Computed values

Within PBE0-1/3+SOC, HfTi2Pt4As4 in I-42m, No. 121 is found to have a theoretical band gap of 2.36 eV.

RbOsF6 in R-3m, No. 166 was studied in optB86b-vdW, where its maximum atom-resolved spin moment equals 2.173 μB.